{"formula": "O elimination from cyclo[CH(O)CH₂CH₂CHCHCH₂CH₂CH]* on Rh(211) to give cod* + O*", "case": "cod: 1,5-cyclooctadiene", "xc": "harmonic transition-state theory on optB88-vdW//rev-vdW-DF2", "remark": "the same calculation in rev-vdW-DF2 missed its lab check on barriers", "log10 k_fwd (s⁻¹) at 200 °C": 5.7, "log10 k_fwd (s⁻¹) at 300 °C": 7.1, "log10 k_fwd (s⁻¹) at 400 °C": 8.1, "log10 of the site-normalized backward rate constant in s⁻¹ at unit coverages, 300 °C": -0.9}
{"formula": "TiF₂* → TiF* + F* step on the Al-terminated γ-TiAl(110) slab", "xc": "optB88-vdW//rev-vdW-DF2", "remark": "this method puts whole depositions too far uphill", "Δ_rE for separately adsorbed species [eV]": 0.85}
{"formula": "indium zinc oxide (amorphous, 1 In per 1 Zn)", "case": "Zn atom (neighbours O at 1.89, 1.93 and 1.99 Å; H at 1.66 Å; nearest metal Zn at 2.95 Å; 1.66 Å from the defect) at interstitial H (charge -1; as H on metal; nearest metals Zn at 1.7 Å, In at 1.9 Å, Zn at 2.5 Å, Zn at 3.2 Å and In at 3.3 Å)", "xc": "LAK on r²SCAN geometries", "remark": "such values missed their lab check; a learned potential made the glass; usually not the lowest form at this charge", "electric quadrupole interaction constant C_Q(⁶⁷Zn) [MHz]": 20.8, "quadrupolar asymmetry parameter η_Q": 0.46}
{"formula": "hydroxylated cubic bixbyite In₂O₃(111) with 3.4 bridging OH groups per nm²", "case": "reaction OH* + aniline → NHPh* + H2O (surface group's replacement), surface cell area 1.78 nm²", "xc": "RPBE//r²SCAN+rVV10", "remark": "not checked against measurements; the product isn't quite the equation's", "net reaction energy including product desorption, from separated reactants to separated products [eV]": 0.84, "energy of reaction from isolated reactants to adsorbed products, before any product desorbs [eV]": 0.24, "energy required to desorb the gaseous product [eV]": 0.61}
{"formula": "MoO₂Br* → MoOBr* + O* on Mo(321)", "xc": "r²SCAN+rVV10//rev-vdW-DF2", "remark": "the same calculation in rev-vdW-DF2 missed its lab check; no saddle was found on the path", "peak energy of the proposed reaction pathway with respect to the adsorbed reactant [eV]": 0.55}
{"formula": "amorphous In-Ga-Zn-O (In:Ga:Zn = 2:2:1)", "case": "O atom (bonded to 1 In, 2 Ga and 1 Zn; 2.97 Å from the defect) at interstitial H (charge -1; as a hydroxyl; nearest metals Zn at 2.4 Å, In at 2.7 Å, In at 2.8 Å, Ga at 2.9 Å and In at 3.1 Å)", "xc": "r²SCAN", "remark": "such values missed their lab check; a learned potential made the glass; metals trap two of the electrons, and in HSE06 such forms are almost never as stable as charge +1", "¹⁷O NMR quadrupolar coupling parameter C_Q [MHz]": -2.55, "quadrupolar asymmetry parameter η_Q": 0.73}
{"formula": "acetic acid-induced Ga–As scission in Ga(OH)₂(H₂O)-AsH₂ (a cluster mimicking GaAs) in aqueous medium", "case": "explicit solvation by 3 further H2O, 1 mol dm⁻³ etchant, mechanism in which the metal first coordinates the new ligand", "xc": "r²SCAN-D4/SMD//B3LYP-D4", "remark": "this method missed its lab check; in ωB97M-V/SMD it lies below a neighboring minimum, so is no barrier from that side; includes the metal's uptake of water; the metal may hold too few waters", "ΔG(separated reactants → Ga-As cleavage TS3) at 25 °C [kJ/mol]": 0.5}
{"formula": "amorphous SiO₂ with 4.1 OH/nm²", "case": "full inhibitor layer of butanoic acid (bound by nPrCOOH + OH* → C4H7O2* + H2O), surface cell area 1.45 nm², 3.4 molecules nm⁻²", "xc": "r²SCAN+rVV10", "remark": "one patch of a glass that a learned potential made; the slab has a lower form", "highest occupied level of the slab relative to vacuum [eV]": -6.74, "E_CBM − E_vac of the slab [eV]": -1.71}
{"formula": "zirconium", "sg": "P6₃/mmc", "case": "Ag impurity", "xc": "r²SCAN", "remark": "this method missed its lab check", "equilibrium interstitial diffusion activation energy Q, measured from its lowest-energy site [eV]": 2.45}
{"formula": "single Ir atom on suspended single-layer 1T-SnS₂ with one V_S in the top face", "xc": "HSE06+rVV10 on r²SCAN+rVV10 geometries", "remark": "not checked against measurements", "trans-sheet penetration energy barrier measured from the deepest adsorption or binding site [eV]": 3.06}
{"formula": "hafnium monosilicide", "sg": "Pnma", "case": "Nᵢ", "xc": "LAK + defect scattering theory", "remark": "not checked against measurements; only the initial slope, as a whole at.% may add far less; spin-orbit coupling would change it", "Tr(Δρ_0)/(3c) (c → 0) [μΩ cm per at.%]": 71.2}
{"formula": "Ir(CH₂CHCH₂)* → Ir(CH₂CCH₂)* + H* on Ir(111)", "xc": "rev-vdW-DF2", "remark": "this method missed its lab check", "transition-state energy relative to the adsorbed reactant [eV]": 0.97}